First-principles data

We ran PBE on CdSbS₂Br in C2/m, monoclinic and found that its calculated band gap is 1.6 eV. We ran PBE on HfC in P6₃mc, hexagonal (remark: doubtful: it includes the strain energy of another functional's geometry) and found that its ΔH_f is -0.4 eV per atom. Measurements on HfC (Fm-3m) find a formation enthalpy of -52.3 kcal/mol (298 K).